Calculated properties

Task: estimate the rVV10 result for a neutral S-on-W antisite in NbWMoS6 (space group P3m1) (36-atom cell, from the pure elements).
Answer: defect formation enthalpy ΔH_f 5.64 eV